Calculated properties

Calculations on In2SnTe (P4/nmm) with DFT-HSE06 yield a computed bandgap of 0.00 eV.